Simulation summary

formula, space group, theory, density of states at the Fermi level with spin-orbit coupling [per eV per atom]
Y6Ir5Pd, Immm, DFT (r2SCAN), 0.36
Ta4GeB, P4/mcc, DFT (r2SCAN), 0.38
La5PtSb2, Pbam, r2SCAN+rVV10, 0.72
AgAu3Sn, Cmcm, DFT (r2SCAN), 0.28
ThSnN, P4/nmm, DFT (r2SCAN), 0.26
Ac2Zn6Si3, P-62m, DFT (r2SCAN), 0.10
La2RhIr3As4, P-4m2, DFT (r2SCAN), 0.55
Li4PaS5, I4/m, DFT (r2SCAN), 0.44